Computed values

* Pr2Ni7P4 (Pmn21), (001) surface, no spin: DFT (r2SCAN) γ_surf 1.42 J/m²
* NaMgBO3 (C2/c), (111) surface: DFT (r2SCAN) γ_surf 1.01 J/m²
* SrHg2(10-12) surface (No. 191): r2SCAN+rVV10 γ_surf 0.75 J/m²
* PmAg3Te3(11-26) surface (No. 148): DFT (r2SCAN) γ_surf 0.34 J/m²
* TaRhGa (Pnma), (100) surface: DFT (r2SCAN) γ_surf 2.11 J/m²
* Sc7Pd2Te2(001) surface (No. 44): DFT (r2SCAN) γ_surf 0.99 J/m²
* BaTiGe3O9(10-10) surface (No. 188): DFT (r2SCAN) (remark: may be polar) γ_surf 1.25 J/m²
* Ra5Rh14B10(012) surface (No. 69): DFT (r2SCAN) γ_surf 0.82 J/m²
* Hg1201 (Ba2CuHgO4) (No. 123), (211) face: DFT (r2SCAN) γ_surf 0.74 J/m²
* Mn2VO5(100) surface (No. 15): r2SCAN+rVV10 (remark: may be polar) γ_surf 1.09 J/m²
* L12 FePt3 (Pm-3m), (111) surface: DFT (r2SCAN) γ_surf 1.88 J/m²
* ZnHfO3(10-14) surface (No. 161): DFT (r2SCAN) (remark: may be polar) γ_surf 1.81 J/m²